Calculations on LaCoAl5 in P4/mmm with MACE-MPA-0 (machine-learned potential) yield an enthalpy of formation of -0.39 eV/atom.
With GGA-PBEsol, we obtain for HfZr3O8 in P1 an enthalpy of formation of -3.52 eV/atom.
With MACE-MPA-0 (machine-learned potential), we obtain for ordered RbSe0.75S0.25 in P3m1 an enthalpy of formation of -0.91 eV/atom.
Calculations on ZrW3S7Se in P3m1 with vdW-DF3-opt1 yield an enthalpy of formation of -0.86 eV/atom.